Q: What does GGA-PBEsol give for the (110) CoFe surface in Pm-3m (11.9 Å slab)?
A: The specific surface energy is 2.6 J m-2.

Task: estimate the r²SCAN result for the (001) NaSb surface in P2_1/c (16.4 Å slab).
Answer: specific surface energy 0.2 J m-2

Q: What does MACE-MPA-0 (machine-learned potential) give for the (001) GaPt surface in P2_13 (5.0 Å slab)?
A: The specific surface energy is 0.9 J m-2.

Task: estimate the GGA-PBE result for the (001) HgAg2Sr surface in Cmcm (3.8 Å slab).
Answer: specific surface energy 0.6 J m-2

Q: What does rev-vdW-DF2 give for the (11-20) surface of CdZnO2 in P3m1 (10.1 Å film) (remark: doubtful: it includes the strain energy of another functional's geometry)?
A: The specific surface energy is 0.8 J m-2.

Task: estimate the PET-OMat-S (machine-learned potential) result for the (11-20) Cd2HgS2Se surface in P3m1 (8.4 Å slab).
Answer: specific surface energy 0.2 J m-2

Task: estimate the AM05 result for the (110) SnZnSb2 surface in I-42d (6.6 Å slab).
Answer: specific surface energy 0.5 J m-2

Task: estimate the PBE+U result for the (11-20) surface of 2H-CuGaO2 in P63/mmc (4.5 Å film) (remark: doubtful: it includes the strain energy of another functional's geometry).
Answer: specific surface energy 1.1 J m-2

Task: estimate the r²SCAN result for the (11-20) surface of GeSb2Se4 in R-3m (5.8 Å film) (remark: doubtful: it includes the strain energy of another functional's geometry).
Answer: specific surface energy 0.0 J m-2

Q: What does PW91 give for the (100) beta-MnO2 surface in P4_2/mnm (8.9 Å slab) (remark: not the ground state)?
A: The specific surface energy is 1.0 J m-2.

Q: What does GGA-PBEsol give for the (11-20) surface of In2GaAs3 in P3m1 (4.2 Å film)?
A: The specific surface energy is 0.5 J m-2.

Task: estimate the GGA-PBE result for the (11-20) In5NAs4 surface in R3m (4.2 Å slab).
Answer: specific surface energy 0.3 J m-2

Task: estimate the AM05 result for the (11-20) GeSiC2 surface in R3m (6.3 Å slab) (remark: doubtful: it includes the strain energy of another functional's geometry).
Answer: specific surface energy 2.1 J m-2

Q: What does LDA+U give for the (100) CoCu2O3 surface in Pmmn (5.7 Å slab) (remark: not the ground state; doubtful: it includes the strain energy of another functional's geometry)?
A: The specific surface energy is 1.8 J m-2.

Q: What does GGA-PBEsol give for the (100) surface of NaGeNO in Pca21 (11.2 Å film)?
A: The specific surface energy is 1.1 J m-2.

Task: estimate the spline MEAM (force field) result for the (0001) surface of Ti in P6/mmm (15.8 Å film).
Answer: specific surface energy 2.0 J m-2
When Ti (P63/mmc) is measured, the mean surface energy is 1.7 J/m².

Task: estimate the AM05 result for the (11-20) ZnCdS2 surface in P3m1 (6.0 Å slab) (remark: doubtful: it includes the strain energy of another functional's geometry).
Answer: specific surface energy 0.4 J m-2

Q: What does GGA-PBE give for the (110) surface of K2NaCl3 in I4/mmm (9.3 Å film)?
A: The specific surface energy is 0.1 J m-2.

Q: What does GGA-PBEsol give for the (11-20) Pt2Ti2GeSi surface in R3m (6.2 Å slab)?
A: The specific surface energy is 2.2 J m-2.

Q: What does r2SCAN+rVV10 give for the (110) NiCo2Mn surface in Pmm2 (4.1 Å slab) (remark: doubtful: it includes the strain energy of another functional's geometry)?
A: The specific surface energy is 2.3 J m-2.

Q: What does GGA-PBEsol give for the (101) Zr2Si surface in I4/mcm (10.3 Å slab)?
A: The specific surface energy is 2.2 J m-2.

Q: What does r²SCAN give for the (11-20) ZrHfN2 surface in P-6m2 (4.7 Å slab)?
A: The specific surface energy is 2.6 J m-2.

Q: What does GGA-PBEsol give for the (11-20) Cu2CaSrSb2 surface in P-3m1 (9.0 Å slab) (remark: doubtful: it includes the strain energy of another functional's geometry)?
A: The specific surface energy is 0.9 J m-2.

Q: What does r2SCAN+rVV10 give for the (110) surface of zinc-blende AlAs in F-43m (12.2 Å film) (remark: doubtful: it includes the strain energy of another functional's geometry)?
A: The specific surface energy is 1.0 J m-2.